Simulation summary

- CuAl2 (I4/mcm), unsupported 1.12-nm-thick nanosheet with (101) faces, made, 18-atomic-layer slab, both surfaces Al-terminated, unrelaxed spacing of 0.34 Å to the subsurface Cu layer, ordered O adlayer (4.3 atoms/nm²) on the top surface, T = 300 K, transport along [010]: r2SCAN (remark: not checked against measurements; for the clean film: partly reconstructed from the ideal cut) ratio to the clean film's ballistic conductance (along the same crystal direction) 0.864
- TaP (I4_1md), unsupported 0.57-nm-thick nanosheet with (001) faces, made, thickness: 4 atomic layers, termination: asymmetric (Ta on top), top-side adsorbate: ordered O at 9 atoms/nm², temperature: 300 K, transport axis: in-plane <100> with the lower conductance: r2SCAN (remark: not checked against measurements; for the clean film: magnetic here, unlike the bulk, perhaps spuriously; for the clean film: functionals differ widely on its moments) ratio to the clean film's ballistic conductance (along the same crystal direction) 1.05
- Al3Sc (Pm-3m), free-standing 0.71 nm thick (111) film, 3 atomic layers, with 3.5 N atoms/nm² adsorbed in an ordered layer on the top face, 300 K, current along [1-21]: r2SCAN (remark: not checked against measurements; for the clean film: very sensitive to the Fermi level) ratio to the clean film's ballistic conductance (along the same crystal direction) 1.72
- TiSi2 (Fddd), unsupported 1.24-nm-thick nanosheet with (111) faces, made, a the shortest and c the longest lattice parameter, 20-atomic-layer film, Si-terminated top and bottom by a cut 0.28 Å above the next Si layer, O coverage of 4.4 atoms/nm² as an ordered layer on the top face, temperature 300 K, transport direction [1-10]: RPBE on rescaled r²SCAN geometries (remark: not checked against measurements; partly reconstructed from the ideal cut; for the clean film: partly reconstructed from the ideal cut) ratio to the clean film's ballistic conductance (along the same crystal direction) 0.924
- NbAs (I4_1md), unsupported 2.95-nm-thick nanosheet with (001) faces, made, 20-atomic-layer asymmetric slab, ordered N adsorption on the Nb-terminated top side at 8.3 × 10¹⁴ atoms/cm², 300 K, conduction along the high-conductance in-plane <100> axis: r2SCAN (remark: not checked against measurements; for the clean film: magnetic here, unlike the bulk, perhaps spuriously) ratio to the clean film's ballistic conductance (along the same crystal direction) 1.30